- monoclinic Sc₆Se₅S (C2/m, No. 12): r2SCAN bulk modulus 84 GPa
- tetragonal Ta₅GeSi₂ (I4/mcm, No. 140), (0 0 1) surface plane: r2SCAN surface energy 2.75 J/m²
- hexagonal Zn₅Ca (P6/mmm, No. 191): r2SCAN+rVV10 magnetic moment 0.00 μB per atom
- Ag2CuPS4 (Pmn21): HSE06 theoretical band gap 2.18 eV
- CoIrBe2 (Fm-3m): r2SCAN volume 10.0 Å³ per atom
- cubic HfCa₆O₈ (Fm-3m, No. 225), neutral O-site vacancy (VO): r2SCAN with the RPA's correction energy of a vacancy of O with the RPA's correction 7.30 eV
- Sm2Mo2C3 (C2/m): r2SCAN+rVV10 volume 15.5 Å³ per atom
- ScPd5Ge (P4/mmm), (001) surface: RPBE adsorption energy of H by RPBE -0.32 eV
- tetragonal SnRbTe₂ (I4/mcm, No. 140): r2SCAN density 5.07 g/cm³, energy above competing phases 37 meV/atom, cohesive energy 2.79 eV/atom, states at Fermi level 0.29 per eV per atom
- tetragonal CaSiP₂ (P4₁2₁2, No. 92): r2SCAN formation energy -0.81 eV per atom
- orthorhombic ScBiO₄ (Cmmm, No. 65), (0 1 0) surface plane, against: water: HSE06, as a correction to r2SCAN+rVV10 ionisation energy by HSE06 8.61 eV, electron affinity by HSE06 6.81 eV
- orthorhombic CuPdBa₂ (Pmmn, No. 59): r2SCAN density 5.83 g/cm³, energy above competing phases 36 meV/atom, cohesive energy 3.32 eV/atom, states at Fermi level 0.70 per eV per atom
- orthorhombic Pb₂ScSbO₆ (lead scandium antimonate) (Imm2, No. 44): HSE06 theoretical band gap 4.00 eV
- monoclinic NbZr₅C₆ (C2/m, No. 12): LDA magnetic moment 0.00 μB per atom
- ZrTi2Co (P4/mmm): r2SCAN density 6.15 g/cm³, energy above competing phases 65 meV/atom, cohesive energy 5.09 eV/atom, states at Fermi level 0.91 per eV per atom
- monoclinic ZnRbCl₃ (P2₁, No. 4): r2SCAN electronic permittivity by r2SCAN 2.34